Computed values

PET-OMat-S (machine-learned potential) predicts that a neutral nitrogen vacancy (VN) (site 2 of 2) in Zr4AuN3 (P63/mmc, No. 194) (48-site supercell, all Δμ = 0 relative to the elemental phases) has an E_f of 3.65 eV.
SOGGA predicts that a neutral cobalt vacancy (VCo) (next to 4 Co and 4 Fe) in Fe3Co4 (R3m, No. 160) (28-atom host supercell, Co-rich regime) (remark: doubtful: it includes the strain energy of another functional's geometry) has an E_f of 1.87 eV.
r2SCAN predicts that a neutral carbon vacancy (VC) (next to 3 Ta and 3 Ti) in TiTa5Al2C4 (P-3m1, No. 164) (48-site supercell, all Δμ = 0 relative to the elemental phases) (remark: doubtful) has an E_f of 2.13 eV.
r2SCAN+rVV10 predicts that a neutral interstitial hydrogen atom (H_i) in Al3BN2P2 (P3m1, No. 156) (32-site supercell, all Δμ = 0 relative to the elemental phases) has an E_f of 0.59 eV.
r2SCAN+rVV10 gives a neutral tungsten vacancy (VW) in ordered Mo0.5W0.5STe (P-6m2, No. 187) (24-site supercell, all Δμ = 0 relative to the elemental phases) (remark: doubtful: it includes the strain energy of another functional's geometry) an E_f of 5.62 eV.
r2SCAN+SOC predicts that a neutral tin vacancy (VSn) (site 4 of 4) in Au3Cu5Sn8 (P-3m1, No. 164) (48-site supercell, all Δμ = 0 relative to the elemental phases) (remark: doubtful: it includes the strain energy of another functional's geometry) has an E_f of 1.23 eV.
MACE-MPA-0 (machine-learned potential) gives a neutral H interstitial in hexagonal LaH3O3 (P63/m) (28-atom cell, from the pure elements) an E_f of 0.39 eV.
rev-vdW-DF2 predicts that a neutral C interstitial in LaScNi2Sn2 (C2/m) (24-atom cell, from the pure elements) (remark: doubtful: it includes the strain energy of another functional's geometry) has an E_f of 1.51 eV.
HSE06 predicts that a neutral Mg-on-Cu antisite (next to 4 Cu, 4 Mg and 4 Pd) in Mg2Pd3Cu3 (Pmmm) (32-atom cell, from the pure elements) (remark: doubtful: it includes the strain energy of another functional's geometry) has an E_f of -0.11 eV.
PBEsol gives a neutral manganese vacancy (VMn) in Mn2ZnO6 (P-31m, No. 162) (27-site supercell, all Δμ = 0 relative to the elemental phases) an E_f of 7.21 eV.
HSE06 predicts that a neutral zirconium vacancy (VZr) (17-fold site) in Zr5Ge3O (P63/mcm, No. 193) (36-site supercell, all Δμ = 0 relative to the elemental phases) (remark: doubtful: it includes the strain energy of another functional's geometry) has an E_f of 2.83 eV.
r2SCAN+rVV10 gives a neutral selenium vacancy (VSe) in CrSeBr (chromium selenide bromide) (P3m1, No. 156) (27-site supercell, all Δμ = 0 relative to the elemental phases) an E_f of 2.91 eV.